DFT results

free-standing (101) slab of nonpolar orthorhombic (Pbcn) ZrO$_{2}$ with 8 cation layers, indexed with a = 5.0 Å, b = 5.6 Å, c = 5.2 Å, no adsorbates / r²SCAN+rVV10 (remark: not checked against measurements; the Pbcn crystal isn't quite a minimum; the film left that phase as it relaxed, and what it became depends on the search) / mean bond length of O bound to 3 cations (at the surface): 2.18 Å / mean Bader charge of O bound to 3 cations (at the surface): -1.32 e
Pca2_1 HfO$_{2}$ (111) slab in vacuum (2 cation layers), polar axis along c, 4 × (O → 2 F) per face per 45 Å² cell, face polarity as cut / r²SCAN+rVV10 (remark: not checked against measurements; the film left that phase as it relaxed, and what it became depends on the search; the phase may yet survive in DFT) / mean bond length of O bound to 3 cations (at the polarization's positive face): 2.09 Å / mean Bader charge of O bound to 3 cations (at the polarization's positive face): -1.28 e